Simulation summary

Within rev-vdW-DF2, Ru(C2H5)Cp(CO)2 adsorbed on Ru(10-15) precovered with 4.1 C2H5 per nm² (surface cell area 1.69 nm²) is found to have a net Bader charge on the adsorbate of -0.98 e, a work function change on adsorption of -0.31 eV and a highest harmonic wavenumber of the adsorbate of 3162 cm-1.